DFT results

DFT-r2SCAN gives W2Ta (Fd-3m, cubic) a mass per unit volume of 17.59 g/cc, a ⟨dNN⟩ of 2.788 Å, an a-axis lattice constant of 7.456 Å and a W-site bond length averaged over the 6 nearest neighbours of 2.636 Å.

DFT-PBEsol gives PrAg2Ga2 (I4/mmm) a mass per unit volume of 8.343 g/cc, a ⟨dNN⟩ of 2.661 Å, an a-axis lattice constant of 4.317 Å, a unit-cell edge length c of 10.60 Å and a Pr-site bond length averaged over the 16 nearest neighbours of 3.350 Å.